Task: estimate the GGA-PBEsol result for Ga2Al4As3Sb3 (space group Pm, No. 6).
Answer: bulk modulus B 60 GPa

Q: What does GGA-PBE give for 4H-Ge(0001) surface (20.0 Å slab, dangling bonds saturated with H)?
A: The surface formation energy with respect to the bulk and H2 molecules is 0.241 J/m2.

Task: estimate the GGA-PBEsol result for a substitutional P impurity at the Ge site (site 2 of 6) in Sn2Ge3Si3 (space group P1, No. 1) (1 out of 12).
Answer: lattice parameter a 4.095 Å, cell length b 7.117 Å, c lattice constant 13.54 Å, mean dopant-site bond length (CN = 4) 2.517 Å and atomic volume change ΔΩ/Ω0 -0.365 %

Task: estimate the PBE+D3(BJ) result for GeSi2N4(010) surface (space group P21/m, No. 11) (5.9 Å thick).
Answer: ionization potential 6.05 eV

Q: What does DFT-LDA give for a two-dimensional structure of PtS2 (space group P-3m1, No. 164) (3-layer slab)?
A: The EA is 5.11 eV.

Task: estimate the MACE-MPA-0 (machine-learned potential) result for S substituting for N in TaNbN (space group P4/nmm) (1 in 8).
Answer: substitution energy 1.90 eV

As measured, ZnO (P63mc) has a band gap of 3.2 eV (bulk).
Q: What does HSE give for rock-salt ZnO (space group Fm-3m, No. 225)?
A: The calculated bandgap energy is 2.43 eV.

Q: What does PBE+D3(BJ) give for a substitutional N impurity at the Se site (site 2 of 2) in Pd2Te2SeS (space group P3m1, No. 156) (1 out of 6)?
A: The lattice parameter a is 3.831 Å, the c lattice constant is 19.21 Å, the mean dopant-site bond length (CN = 3) is 2.216 Å and the atomic volume change ΔΩ/Ω0 is -1.804 %.